{"formula": "the reaction TaF* → Ta* + F* on N-terminated ε-TaN(10-11)", "xc": "rev-vdW-DF2", "remark": "this method missed its lab check", "activation barrier from the adsorbed reactant [eV]": 1.32}
{"formula": "GaAs (gallium arsenide)", "sg": "F-43m", "case": "(111)[11-2] shear at a constant hydrostatic pressure of 4 GPa, other stress components relaxed, stress and strain relative to the hydrostatic state", "xc": "HSE06 on r²SCAN geometries", "remark": "not checked against measurements; a rough estimate, from a coarse k-mesh", "ideal shear strength (estimated at r2SCAN's peak strain) [GPa]": 6.19}
{"formula": "GeO2 on Ge(001) (model 2)", "case": "Ge atom (bonded to 4 Ge at 2.45 to 2.46 Å; 8.6 Å into the Ge from the interface) in a stack", "xc": "DFT-HSE06", "remark": "one small model of the interface", "intrinsic-atomic-orbital (IAO) charge of Ge (ground state) [e]": 0.00}
{"formula": "amorphous 4:1:1 indium-gallium-zinc oxide", "case": "In atom (bonded to 4 O; 2.87 Å from the defect) at an O vacancy holding one H (charge -1; as H on metal; the missing O was bonded to 3 In and 1 Ga; nearest metals In at 2.2 Å, In at 2.2 Å, Ga at 2.6 Å, In at 2.9 Å and In at 3.0 Å)", "xc": "DFT-r2SCAN", "remark": "such values missed their lab check, which had only other elements; a learned potential made the glass; metals trap two of the electrons, and in HSE06 such forms are almost never as stable as charge +1; includes a lasting rearrangement of the glass", "quadrupole coupling C_Q of ¹¹⁵In [MHz]": 141, "field-gradient asymmetry η": 0.30}
{"formula": "H penetration into IrAl(110) (Al/Ir termination)", "case": "adsorbed hydrogen at 9.8 atoms per nm² (5 per cell), only the most loosely bound atom below the surface, moving from its most favorable site at most 2.15 Å deep to the most favorable one between 2.15 and 4.3 Å deep", "xc": "rev-vdW-DF2", "remark": "not checked against measurements", "overall barrier (without zero-point energy) [eV]": 0.75, "zero-point correction to the barrier [eV]": -0.01, "rate prefactor (300 °C) [s⁻¹]": 1e+13}
{"formula": "reaction SiN(CH3)2* → N(CH3)2* + Si* on Si-terminated tetragonal WSi2(112)", "xc": "harmonic transition-state theory on rev-vdW-DF2", "remark": "this method missed its lab check on barriers; no saddle, as the path falls straight to the products", "log10 of the backward rate constant in s⁻¹ (300 °C, per site at unit coverages)": 8.0}
{"formula": "NH2/H-terminated AlN(10-10), with one NH2 per surface Al and one H per surface N", "case": "reaction N-H* + N-Hf(NH2)3* → (N)2Hf(NH2)2* + NH3 (condensation; following N-H* + HfCl4 → N-HfCl3* + HCl and then N-HfCl3* + NH3 → N-HfCl2(NH2)* + HCl and then N-HfCl2(NH2)* + NH3 → N-HfCl(NH2)2* + HCl and then N-HfCl(NH2)2* + NH3 → N-Hf(NH2)3* + HCl; the grafted Hf is bonded to one NH and one NH2 of the surface), 0.93 nm² surface cell", "xc": "transition-state theory on HSE06-D3(BJ)//r²SCAN+rVV10", "remark": "not checked against measurements; the products lie above the transition state", "log10 of the rate constant of crossing the barrier in s⁻¹ (100 °C)": 7.2, "log10 of the rate constant of crossing the barrier in s⁻¹ (200 °C)": 8.3, "log10 of the rate constant of crossing the barrier in s⁻¹ (300 °C)": 8.9, "log10 of the rate constant of crossing the barrier in s⁻¹ (400 °C)": 9.4}
{"formula": "bare Ir(111) surface", "case": "C atom (bonded to 3 H and Al) of intact adsorbed AlMe2(OiPr), at a coverage of 0.98/nm²", "xc": "r²SCAN ΔSCF on r²SCAN+rVV10 geometries", "remark": "not checked against measurements; partly dissociated, with a bond stretched by over 18%", "core-level C 1s binding-energy shift (relative to C bonded to 3 H and Al in gaseous AlMe2(OiPr), after adding the adsorbate-free surface's work function) [eV]": -0.99, "initial-state part of the C 1s shift (relative to C bonded to 3 H and Al in gaseous AlMe2(OiPr), after adding the adsorbate-free surface's work function) [eV]": 0.92, "final-state (screening) part of the C 1s shift (relative to C bonded to 3 H and Al in gaseous AlMe2(OiPr), after adding the adsorbate-free surface's work function) [eV]": -1.91}
{"formula": "Ta", "sg": "Im-3m", "case": "Cu migration by the vacancy mechanism, on Ta's site, paired with a vacancy of Ta", "xc": "DFT-r2SCAN", "Bader charge of Cu (in the lowest state) [e]": -0.91, "magnetic moment of Cu (in the lowest state) [μB]": 0.0, "relaxation volume (in the lowest state) [Å³]": -13.6, "shortest Cu-Ta distance (in the lowest state) [Å]": 2.83}
{"formula": "O vacancy in amorphous In–Ga–Zn–O with a cation ratio In:Ga:Zn of 1:1:4", "case": "simulation cell of 156 atoms, sample ID 1", "xc": "HISS + transition-state theory with r²SCAN prefactors", "remark": "a learned potential made the glass; not checked against measurements", "log10 of the defect's diffusivity in cm²/s (charge +2, at 100 °C)": -26.8, "log10 of the defect's diffusivity in cm²/s (charge +2, at 200 °C)": -21.5, "log10 of the defect's diffusivity in cm²/s (charge +2, at 300 °C)": -18.0, "log10 of the defect's diffusivity in cm²/s (charge +2, at 400 °C)": -15.6}
{"formula": "amorphous 1:3:2 indium-gallium-zinc oxide", "case": "O atom (bonded to 2 In and 1 Zn; 3.00 Å from the defect) at an O vacancy (charge +2; the missing O was bonded to 1 In, 1 Ga and 2 Zn; nearest metals In at 2.4 Å, Zn at 2.5 Å, Zn at 2.8 Å, Ga at 3.0 Å and Ga at 3.3 Å)", "xc": "HSE06 on r²SCAN geometries", "remark": "such values missed their lab check; a learned potential made the glass", "quadrupole coupling C_Q of ¹⁷O [MHz]": -5.29}
{"formula": "α-quartz SiO2", "case": "carbon–hydrogen complex (C_O–H_i), charge 0, C1 symmetry, local vibrational mode: the highest of 2, mainly a stretch of C-H", "xc": "HSE06 at r²SCAN's lattice", "harmonic wavenumber [cm-1]": 3212}
{"formula": "single Na atom on freestanding 1T-SnS2 monolayer with two S vacancies at nearest sites on opposite faces", "case": "at the top of the penetration barrier", "xc": "r²SCAN+rVV10", "deformation energy of the sheet [eV]": 1.70}
{"formula": "amorphous In-Ga-Zn oxide (In:Ga:Zn = 3:1:2)", "case": "O atom (bonded to 1 Ga and 3 Zn; 3.65 Å from the defect) at an O vacancy holding one H (charge -1; as H on metal; the missing O was bonded to 2 In and 1 Ga; nearest metals Ga at 1.8 Å, In at 2.2 Å, In at 2.4 Å, Ga at 3.4 Å and Zn at 3.5 Å)", "xc": "LAK on r²SCAN geometries", "remark": "such values missed their lab check; a learned potential made the glass; it may ionize in a larger cell; metals trap two of the electrons, and in HSE06 such forms are almost never as stable as charge +1", "quadrupole coupling C_Q of ¹⁷O [MHz]": 0.77}
{"formula": "La3Pt3Bi4 intermetallic", "sg": "I-43d", "case": "r2SCAN-optimized geometry", "xc": "PBEsol + Boltzmann transport with a constant relaxation time", "remark": "the same calculation in r2SCAN missed its lab check on Hall coefficients for a constant mean free path; without dispersion, so weakly bound layers or chains may lie too far apart", "ordinary weak-field Hall coefficient at 295 K (negative if electron-like) [×10⁻¹⁰ m³/C]": -18.4}
{"formula": "supported Co_6 cluster on bare TaC(100)", "case": "minimum-energy configuration found, non-reacted with the surface", "xc": "r²SCAN+rVV10", "remark": "this method missed its lab check; a larger cell may hold a lower, longer shape; the reference is hcp Co, though this method puts fcc lower", "energy per atom relative to the bulk metal [eV]": 0.92}
{"formula": "m-phase Hf0.25Zr0.75O2 (P21/c) with a cerium content of 6.25% of all cations", "case": "relaxed lattice parameters and positions (zero stress), one Zr23Hf7Ce2O64 SQS, no configurational averaging", "xc": "DFT-HSE06", "remark": "not checked against measurements", "mean optical permittivity": 4.51}
{"formula": "the gas-phase dissociative electron attachment e⁻ + AlBr3(NHMe2) → AlBr3⁻ + HNMe2", "xc": "PBE0-D3(BJ)//ωB97X-D3(BJ)", "remark": "not checked against measurements", "thermochemical threshold energy at 0 K [eV]": 0.20}
{"formula": "layered hexagonal phase of AlN with a lutetium cation fraction of 16.7%, constrained to stay flat", "case": "on a wurtzite-phase (0001) template at +3% epitaxial strain, single quasirandom Al40Lu8N48 supercell", "xc": "HSE06 on r²SCAN+rVV10 geometries", "remark": "not checked against measurements", "energy relative to the wurtzite film [meV per formula unit]": 201.7}
{"formula": "amorphous In-Ga oxide (In:Ga = 3:1)", "case": "O atom (bonded to 3 In and 1 Ga; 3.95 Å from the defect) at interstitial H (charge +1; as a hydroxyl; nearest metals In at 2.5 Å, In at 2.7 Å, In at 2.7 Å, Ga at 2.8 Å and Ga at 2.9 Å)", "xc": "HSE06 on r²SCAN geometries", "remark": "such values missed their lab check; a learned potential made the glass; includes a lasting rearrangement of the glass", "quadrupole coupling C_Q of ¹⁷O [MHz]": -3.04}
{"formula": "pristine Ru(0001)", "case": "reaction APTES → Si(OEt)2(C3H8N)* + OEt* (APTES = (3-aminopropyl)triethoxysilane), 1.01 nm² supercell", "xc": "r²SCAN+rVV10", "remark": "crowded by its periodic images", "Bader charge of the reacting Si atom at the transition state [e]": 2.43, "Bader charge of the reacting O atom at the transition state [e]": -1.18}
{"formula": "NEt3 adsorbed on amorphous Si2N2O with 1.7 NH2, 3.4 OH and 3.4 NH per nm²", "case": "molecularly adsorbed at 0.85 per nm²", "xc": "rev-vdW-DF2//r²SCAN+rVV10", "remark": "not checked against measurements; one small patch, and a learned potential made the glass; the surface is metastable, as it has a lower form", "adsorption energy (negative if bound) [eV]": -0.77}
{"formula": "rock salt-type AlN:Mg,Hf (16.7% Mg, 16.7% Hf, relative to all cations)", "case": "relaxed lattice parameters and positions (zero stress), one Al32Mg8Hf8N48 SQS, no configurational averaging", "xc": "DFT-PBEsol", "remark": "the same calculation in HSE06 missed its lab check", "calculated band gap (counting any defect levels) [eV]": 1.76}
{"formula": "the gas-phase dissociation CoI → Co + I", "xc": "CCSD(T)//ωB97X-D3(BJ)", "remark": "not checked against measurements; includes a large, rough spin-orbit shift", "bond dissociation energy at 0 K [eV]": 2.85}